Simulation summary

| Compound | Space group | System | Method | Remark | Result |
|---|---|---|---|---|---|
| diamond cubic Si | No. 227 | Ta interstitial migration, path: the lowest for long-range travel, charge 0 | r²SCAN | a change of spin could lower the barrier; this method missed its lab check | lowest principal value of the elastic dipole difference, saddle point minus orientation-averaged ground state (positive = expansive) 4.3 eV; intermediate principal value of the saddle-point elastic dipole tensor relative to the orientation-averaged ground state (positive = expansive) 7.2 eV; largest eigenvalue of ΔPij = Pij(saddle) − ⟨Pij(ground state)⟩ averaged over orientations (positive for lattice expansion) 14.1 eV |
| reaction of adsorbed cyclo[C(CH)CHCHCHCHCH] with adsorbed O to adsorbed cyclo[C(C)CHCHCHCHCH] and OH on Mo(110) | - | - | r2SCAN+rVV10//rev-vdW-DF2 | the same calculation in rev-vdW-DF2 missed its lab check | barrier height from the separately adsorbed reactants 1.37 eV |
| (Mg, Hf)-codoped w-GaN with Mg on 4.17% and Hf on 4.17% of cation sites | - | stress-free, one quasi-random Ga44Mg2Hf2N48 cell | HSE06 | not checked against measurements | unit-cell edge length a 3.209 angstrom; cell parameter c 5.192 angstrom |
| MoO2Cl2 on a distorted clean cubic TaN(100) surface | - | coverage 0.65 per nm², intact | vdW-DF2 | the thin slab distorts; the surface is metastable, as it has a lower form | shortest bond from adsorbate Mo to surface Ta 2.60 angstrom |
| ZrO2 | No. 29 | Ag(Zr) center | HSE06 | - | emission bandwidth at room temperature for electron capture by a center of charge -2 0.68 eV |
| m-HfO2 | - | Ti(i) center, charge -1, spin 1/2, about C1 symmetry, nucleus: Hf with 7 O at 2.10 to 2.28 Å and 1 Ti at 2.58 Å, 2.58 Å from the atom with the most spin | HSE06 | - | ∫(ρ↑ − ρ↓) dV over the atom's Voronoi cell 0.230 electrons; integrated s spin density inside the atomic PAW sphere 0.003 electrons; local p-channel spin population (PAW-sphere projection) 0.006 electrons; d-projected spin magnetization within the atom's PAW sphere 0.187 electrons |
| bilayer of MoSSe (Se-Mo-S from the bottom) on MoSSe (S-Mo-Se from the bottom) with its upper layer shifted 1/6 of the cell's long diagonal from AbA AcA stacking | - | sites lettered from the bottom, anions in capitals, AbA BaB is at 1/3 | r2SCAN+rVV10 | not checked against measurements | E − E(AbA BaB) 43.78 meV per unit cell; interlayer distance between facing atomic planes 3.618 angstrom |
| Cu | No. 225 | cleavage through a sheet of interstitial H in the (111) plane, 36.17 H per nm² or 2 per primitive cell of the plane, neutral cell, cut between atomic planes 2.06 Å apart | r2SCAN+rVV10 on r2SCAN geometries | the guests by themselves already part the crystal | change in relaxed cleavage energy per hydrogen atom (energy of segregation from the crystal to the cleaved surface, negative means embrittlement) -0.57 eV; relaxed (W_sep − W_sep,pure)/W_sep,pure -88.3 % |
| methylated a-SiO2 representing SiOCH, with surface densities of 2.8 nm⁻² for Si-CH3 and 1.4 nm⁻² for OH | - | reaction O-[C4H12NSi]* + Ta(NMe2)5 → O-Ta(NMe2)4* + [C4H12NSi]NMe2 (Ta(NMe2)5 = pentakis(dimethylamido)tantalum) at a full inhibitor layer of bis(dimethylamino)dimethylsilane (bound by SiMe2(NMe2)2 + H* → SiC4H12N* + C2H7N; 0.7 per nm²), 1.45 nm² cell, gas at 10 Pa | transition-state theory on optB88-vdW//r2SCAN+rVV10 | not checked against measurements; a higher saddle may lie on the way; from a constrained structure, not a true saddle; one patch of a glass that a learned potential made; the slab may have a lower form; with estimated vibrations | log₁₀ of the net reaction rate per surface site (s⁻¹) at 150 °C, side reactions ignored -26.8; log₁₀ of the net reaction rate per surface site (s⁻¹) at 250 °C, side reactions ignored -22.1; log₁₀ of the net reaction rate per surface site (s⁻¹) at 350 °C, side reactions ignored -18.8 |
| pristine (100) surface of TiN | - | reaction Ru(tmm)(CO)3 → Ru(tmm)(CO)2* + CO* (Ru(tmm)(CO)3 = tricarbonyl(trimethylenemethane)ruthenium) at a full inhibitor layer of butyltrihydroxysilane (bound by Si(nBu)(OH)3 → SiC4H11O3* + ½ H2; 5.6 per nm²), 1.78 nm² cell | rev-vdW-DF2//r2SCAN+rVV10 | not checked against measurements; a surface atom is drawn up, over an unknown barrier; from a constrained structure, not a true saddle | ETS − E(separated reactants) 10.00 eV; increase in TS energy caused by the inhibitor, relative to the uninhibited surface, each at its best site 10.30 eV |
| hydrogenated amorphous silicon nitride (SiN:H) with 20% H (modelled as Si44N62H26) | - | one N2 molecule, at one cell's bottleneck, in a ring of 8 Si and 8 N atoms, centred 1.37 Å from the nearest atom of the undisturbed glass, closest contact N to H 2.02 Å | transition-state theory on r2SCAN+rVV10 | not checked against measurements; the glass is a bond-switching model; for the intact gas, which may also react with the glass; uncertain by an order of magnitude or more; a real film may be far more permeable | log₁₀ gas permeability in mol·m/(m²·s·Pa), that cell, dilute limit, 25 °C -52.4; log₁₀ gas permeability in mol·m/(m²·s·Pa), that cell, dilute limit, 200 °C -38.8; log₁₀ gas permeability in mol·m/(m²·s·Pa), that cell, dilute limit, 400 °C -31.9 |
| (0001)-oriented wurtzite Al0.67Sc0.33N between shorted (110)-oriented molybdenum electrodes | - | 8 cation planes thick, ordered alloy with zigzag chains of the rarer cation, bcc Mo strained to fit the film, abrupt single-domain model, with 1 N added for each outermost cation at its top interface, polarized away from the top interface | r2SCAN+rVV10 | not checked against measurements; an electrode reconstructed | zero-field Pz of the mid-film structure (layered hexagonal reference) 101.7 μC cm⁻²; D-field in the middle of the film 99.4 μC cm⁻²; out-of-plane strain at the film centre with respect to bulk constrained to the same in-plane lattice -0.5 % |
| a-InGaZnO4 cooled at a rate of 270 × 10¹² K/s | - | O atom (bonded to 1 In, 1 Ga and 2 Zn at 1.87 to 2.30 Å), defect-free, quenched sample 5 | r2SCAN with semicore states | such values missed their lab check; a learned potential made the glass | electric quadrupole coupling constant C_Q of the O-17 nucleus -2.27 MHz |
| gas-phase dissociation As(vinyl) → As + C2H3 | - | - | r2SCAN-D4//ωB97X-D3(BJ) | not checked against measurements | bond dissociation energy (BDE) at 0 K 2.86 eV |
| amorphous indium gallium zinc oxide with an atomic ratio of In:Ga:Zn = 1:3:2 | - | Ga atom (bonded to 4 O; 3.69 Å from the defect) at an O vacancy (charge 0; the missing O was bonded to 2 In and 1 Ga; nearest metals In at 1.6 Å, Ga at 1.9 Å, In at 2.0 Å, Ga at 3.2 Å and Ga at 3.2 Å) | HSE06 on r2SCAN geometries | such values missed their lab check; a learned potential made the glass | ⁷¹Ga quadrupolar coupling constant C_Q -17.0 MHz |
| the reaction Ir(CH2CHCH2)(CO)2* → Ir(CO)2* + CH2CHCH2* on Si-terminated IrSi(011) (axes b < a < c) | - | - | harmonic transition-state theory on RPBE//rev-vdW-DF2 | - | log10(kf/s⁻¹) at 200 °C 13.0; log10(kf/s⁻¹) at 300 °C 13.1; log10(kf/s⁻¹) at 400 °C 13.1; log10(k_rev/s⁻¹) at 300 °C, per site at unit coverages 5.0 |